Computed values

| Formula | Symmetry | System | Functional | Remark | Result |
|---|---|---|---|---|---|
| Zn2AlBiO6 | R3 | - | DFT (PBEsol) | - | lowest optical phonon frequency at Γ (imaginary shown as negative) 105.6 cm⁻¹ |
| Mg<sub>3</sub>Zn<sub>4</sub>O<sub>7</sub> | No. 160 | +3% biaxial strain in the (0001) plane | r²SCAN+D3(BJ)-ATM | - | calculated min. direct gap 1.709 eV |
| MoAl | Pm-3m | - | TM | - | E<sub>form</sub> 0.11 eV atom⁻¹ |
| NaMgBN<sub>2</sub> | No. 119 | -2.25% uniaxial strain along [001], other dimensions held | DFT (PBEsol) | - | strain energy E<sub>s</sub> 2.532 meV/atom; uniaxial stress (+ tensile, − compressive) -2.425 GPa |
| BaMgBiF | No. 129 | - | WC | doubtful: it includes the strain energy of another functional's geometry | E<sub>form</sub> -1.89 eV atom⁻¹ |
| WTiNb2C4 | No. 25 | at the lattice parameters of WTiMo2C4 | DFT (r2SCAN) | - | density of states within about 0.2 eV of the Fermi energy 0.483 states/eV per atom |
| PdAlSn | No. 216 | - | DFT (r2SCAN) | - | atomic volume 19.5 Å³/atom |
| NiAu<sub>2</sub>In | No. 123 | - | DFT (PBEsol) | - | electrical resistivity at 300 K 16.3 μΩ cm |
| Ti<sub>3</sub>TaSn<sub>2</sub> | No. 164 | - | DFT (r2SCAN) | - | atomic volume 18.1 Å³/atom |
| Ga<sub>5</sub>AlP<sub>2</sub>As<sub>4</sub> | No. 146 | - | rSCAN | - | calculated band gap 1.23 eV |
| BeAg2SnS4 | I-4 | - | DFT (PBEsol) | - | lowest optical phonon frequency at Γ (imaginary shown as negative) 35.51 cm⁻¹ |
| MgTl2S4 | R-3m | - | HSE06+D3(BJ) | - | lowest optical phonon frequency at Γ (imaginary shown as negative) 23.36 cm⁻¹ |